DFT results

Ba3Sc4O9 in No. 148 (temperature: 300 K) was studied in r2SCAN, where its median phonon mean free path for heat conduction equals 3.6 nm, its median v_g of heat-carrying phonons equals 2.4 km s⁻¹ and its median relaxation time τ of the heat carriers equals 2.7 ps.